Calculated properties

## cobalt disilicide (CoSi$_{2}$) (No. 225), freestanding 3.07 nm thick membrane with (111) surface orientation, made, 30 atomic layers, both faces Si-terminated and cut 0.77 Å above the next Co layer, with 8.2 O atoms/nm² adsorbed in an ordered layer on the top face
r²SCAN results
remark: not checked against measurements
adsorption energy per O atom (against ½ O2, negative if bound, without zero-point energy): -2.56 eV

## nickel disilicide (NiSi$_{2}$) (No. 225), freestanding 1.24 nm thick membrane with (111) surface orientation, made, 12 atomic layers, both faces Si-terminated and cut 0.78 Å above the next Ni layer, with 8 O atoms/nm² adsorbed in an ordered layer on the top face
r²SCAN results
remark: not checked against measurements
adsorption energy per O atom (against ½ O2, negative if bound, without zero-point energy): -2.35 eV

## titanium disilicide (TiSi$_{2}$) (No. 70), freestanding 1.07 nm thick membrane with (001) surface orientation, made, with a the shortest axis and c the longest, 5 atomic layers, with 5.1 O atoms/nm² adsorbed in an ordered layer on the top face
PBEsol on rescaled r2SCAN geometries results
remark: not checked against measurements
adsorption energy per O atom (against ½ O2, negative if bound, without zero-point energy): -3.60 eV

## IrAl (No. 221), freestanding 1.06 nm thick membrane with (110) surface orientation, made, 5 atomic layers, with 7.9 O atoms/nm² adsorbed in an ordered layer on the top face
PBEsol on rescaled r2SCAN geometries results
remark: not checked against measurements
adsorption energy per O atom (against ½ O2, negative if bound, without zero-point energy): -3.00 eV

## NbAs (I41md), free-standing 0.59 nm thick (001) film, 4 atomic layers, unlike faces with the top one Nb-terminated, with 8.3 O atoms/nm² adsorbed in an ordered layer on the top face
PBEsol on rescaled r2SCAN geometries results
remark: not checked against measurements
adsorption energy per O atom (against ½ O2, negative if bound, without zero-point energy): -4.25 eV

## nickel monosilicide (NiSi) (No. 62), freestanding 1.17 nm thick membrane with (010) surface orientation, made, 7 atomic layers, with 3.5 O atoms/nm² adsorbed in an ordered layer on the top face
r²SCAN results
remark: not checked against measurements
adsorption energy per O atom (against ½ O2, negative if bound, without zero-point energy): -3.72 eV

## Rh (Fm-3m), free-standing 1.21 nm thick (110) film, 9 atomic layers, with 9.8 O atoms/nm² adsorbed in an ordered layer on the top face
r²SCAN results
remark: not checked against measurements; magnetic here, unlike the bulk, perhaps spuriously
adsorption energy per O atom (against ½ O2, negative if bound, without zero-point energy): -1.65 eV

## rhodium aluminide (RhAl) (No. 221), freestanding 1.05 nm thick membrane with (110) surface orientation, made, 5 atomic layers, with 8 O atoms/nm² adsorbed in an ordered layer on the top face
r²SCAN results
remark: not checked against measurements
adsorption energy per O atom (against ½ O2, negative if bound, without zero-point energy): -3.20 eV

## iridium (Ir) (No. 225), freestanding 1.11 nm thick membrane with (111) surface orientation, made, 5 atomic layers, with 7.8 O atoms/nm² adsorbed in an ordered layer on the top face
RPBE on rescaled r2SCAN geometries results
remark: not checked against measurements
adsorption energy per O atom (against ½ O2, negative if bound, without zero-point energy): -1.33 eV

## ruthenium aluminide (RuAl) (No. 221), freestanding 2.95 nm thick membrane with (110) surface orientation, made, 14 atomic layers, with 7.9 O atoms/nm² adsorbed in an ordered layer on the top face
r²SCAN results
remark: not checked against measurements; magnetic here, unlike the bulk, perhaps spuriously
adsorption energy per O atom (against ½ O2, negative if bound, without zero-point energy): -3.30 eV

## molybdenum disilicide (MoSi$_{2}$) (No. 139), freestanding 0.68 nm thick membrane with (110) surface orientation, made, 3 atomic layers, with 5.6 O atoms/nm² adsorbed in an ordered layer on the top face
r²SCAN results
remark: not checked against measurements
adsorption energy per O atom (against ½ O2, negative if bound, without zero-point energy): -3.23 eV

## aluminum (Al) (No. 225), freestanding 0.69 nm thick membrane with (111) surface orientation, made, 3 atomic layers, with 7.3 O atoms/nm² adsorbed in an ordered layer on the top face
PBEsol on rescaled r2SCAN geometries results
remark: not checked against measurements
adsorption energy per O atom (against ½ O2, negative if bound, without zero-point energy): -4.70 eV